compound & symmetry & theory & remark & energy of mixing ΔE$_{mix}$ (reference states: BaCuCrAs$_{2}$ and SrCuCrAs$_{2}$, both in space group I-4m2) [meV atom⁻¹] \\
\hline
BaSrCu2Cr2As4 & C222 & r2SCAN+rVV10 & doubtful: it includes the strain energy of another functional's geometry & 5.427 \\